Calculated properties

With r²SCAN+rVV10, we obtain for the (0001) surface of CsLi3Ba4As3 (P-6m2) a surface energy per unit area of 0.18 J m⁻².
With r2SCAN, we obtain for rhombohedral K₄Li₃Tl₂Ga₃F₁₈ (R3̄m) a single-particle level of the hole polaron measured from the VBM of 3.04 eV and a self-trapping energy EST of a hole of 1.25 eV.
Calculations on trigonal CsBa₆Ru₃Os₂O₁₈ (P3̄m1) with PBEsol yield a bulk elastic modulus of 71 GPa.
With r²SCAN+rVV10, we obtain for cubic BaBi₃ (Pm3̄m) a net spin moment of 0.00 μ_B/atom.
Calculations on cubic Ag₃VS₄ (P4̄3m) with r²SCAN+rVV10 yield an average volume per atom of 21.9 Å³/atom.
Calculations on hexagonal Ho₆MnBi₂ (P6̄2m) (face: (0 0 1)) with a learned potential, on slabs that it relaxed and DFT didn't yield a mean surface energy γ of the equilibrium morphology (slabs relaxed by ML force field, not by DFT) of 1.08 J m⁻², a surface area share of the dominant form in the equilibrium morphology (slabs relaxed by ML potential, not DFT) of 40 %, a flatness of the Wulff polyhedron based on surface slabs relaxed only with a machine-learned force field of 1, a Wulff shape elongation (MLIP-relaxed slabs, no DFT relaxation) of 1.15, a Wulff particle sphericity Ψ (surface slabs relaxed by a machine-learning force field, not DFT) of 0.96 and a relative area of the {001} form in the equilibrium morphology (slabs optimised with a machine-learning force field, not by DFT) of 6 %.
With r2SCAN, we obtain for orthorhombic Sr₂BN₂F (Pnma) a shear modulus of 27 GPa and a Young's modulus of 73 GPa.
With r2SCAN, we obtain for the (010) surface of Cs2W2O7 (P-1) (remark: perhaps lowered by a distortion) a surface energy per unit area of 0.17 J m⁻².
With r2SCAN, we obtain for the (112) surface plane of tetragonal Ac₂Pd₅Au (P4/mmm) (remark: on (112), nearest to Pd) a r2SCAN dissociative adsorption energy of H₂O (adjacent fragments) of -1.37 eV.
Calculations on Y2Zr5O13 (R3) with r2SCAN yield a net spin moment of 0.00 μ_B/atom.
Calculations on the (110) surface of Mn3V2O8 (P4332) with r²SCAN+U yield a surface energy per unit area of 0.97 J m⁻².
With DD-r²SCANH with spin-orbit coupling, we obtain for hexagonal LiBaSrBiSe (P6₃mc) an offset of the lowest direct gap above the band gap computed with DD-r²SCANH of 0.58 eV.
Calculations on orthorhombic CuTe₂O₄I (Pca2₁) with HSE06 yield a calculated min. direct gap of 2.39 eV and a calculated energy gap including spin-orbit interaction of 2.02 eV.
Calculations on Na3AgMo2O8 (R-3m) with r2SCAN yield an enthalpy of formation of -2.01 eV/atom.
Calculations on the (011) surface of Co3IrSi2P2 (P21) (no spin) with r2SCAN yield a surface energy per unit area of 2.00 J m⁻².
With r²SCAN+rVV10, we obtain for rhombohedral Mg₂₆SnAs₁₈ (R3̄m) a bulk elastic modulus of 59 GPa.